DFT results

[ωB97X-D3(BJ)] transition state of the gas-phase protolysis Sn(N(CH3)2)4 + CH3OH → Sn(N(CH3)2)3(CH3O) + HN(CH3)2, along the singlet reaction coordinate: forming H–N bond length = 1.27 Å, Mayer bond order of the forming H-N bond = 0.45
[ωB97X-D3(BJ)] transition state of the gas-phase reaction Mo((CH3)3CN)2(N(CH3)2)2 + SiH3OH → Mo((CH3)3CN)2(N(CH3)2)(OSiH3) + HN(CH3)2, singlet path; second reactant: a molecular model of a lone silanol, in its smallest model; surface modeled: silica: forming H–N bond length = 1.33 Å, Mayer bond order of the forming H-N bond = 0.37
[ωB97X-D3(BJ)] transition state of the gas-phase protolysis Nb(N(CH3)2)5 + N2H4 → Nb(N(CH3)2)4(NH2NH) + HN(CH3)2, along the singlet reaction coordinate: forming H–N bond length = 1.30 Å, Mayer bond order of the forming H-N bond = 0.44
[ωB97X-D3(BJ)] reactant complex of the gas-phase protolysis Sc(Me-amd)Cp2 + HCl → ScCp2Cl + HMe-amd, singlet; HMe-amd: N,N'-dimethylacetamidine, Me-amd: N,N'-dimethylacetamidinate: H–N distance (bond formed in the reaction) = 1.65 Å, bond order (Mayer) of the H–N bond formed on going from reactants to products = 0.10
[ωB97X-D3(BJ)] gas-phase reaction Mo(N(CH3)2)4 + Si(OH)(NH2)3 → Mo(OSi(NH2)3)(N(CH3)2)3 + HN(CH3)2, second reactant: a molecular model of a silanol on nitride; surface modeled: silicon nitride: H-N distance (new bond, second product) = 1.01 Å, H–N Mayer bond order in the second product (new bond) = 0.98
[ωB97X-D3(BJ)] gas-phase reaction Ru(acac)2(CO) + cyclo[NHSiH2NHSiH2] → RuH(cyclo[NSiH2NHSiH2])(acac)2(CO), second reactant: a molecular model of a silazane ring of two Si; surface modeled: silicon nitride; acac: acetylacetonate (remark: a structure keeps a stray imaginary mode): reacting H-N bond distance in reactant 2 = 1.00 Å, Mayer bond order of the second reactant's reacting hydrogen–nitrogen bond = 0.96
[ωB97X-D3(BJ)] the transition state of the gas-phase protolysis Hf(N(CH3)2)3Cp + N2H4 → Hf(N(CH3)2)2(NH2NH)Cp + HN(CH3)2, singlet path: forming H–N bond length = 1.41 Å, Mayer bond order of the forming H-N bond = 0.33